## Pt6Ni2Al intermetallic, thin (001)-oriented layer, ~8 Å thick, indexed on the ordered crystal's axes
PBEsol+SOC results
work function: 5.29 eV